Simulation summary

We ran LAK on r2SCAN geometries on an O atom (bonded to 1 In and 2 Zn; 3.69 Å from the defect) at an O vacancy (charge +2; the missing O was bonded to 3 In; nearest metals In at 2.3 Å, In at 2.7 Å, In at 2.8 Å, Zn at 2.9 Å and Zn at 3.0 Å) in amorphous ternary oxide containing indium and zinc in a mole ratio of 2 to 1 (remark: such values missed their lab check; a learned potential made the glass; includes a lasting rearrangement of the glass) and found that its C_Q(¹⁷O) is -2.30 MHz. When Mn diffusing by the vacancy mechanism in Os (P63/mmc, no. 194) (substituting for Os, as a complex with a vacant Os site) is calculated with RPBE on r2SCAN geometries (remark: not checked against measurements), the migration barrier within the (001) plane is 2.71 eV, the upper bound on the barrier to 3D long-range migration, Em is 2.83 eV, the energy of the highest solute–vacancy exchange transition state above the lowest-energy solute–vacancy pair is 1.51 eV and the impurity–vacancy binding energy (positive if attractive) is -0.03 eV.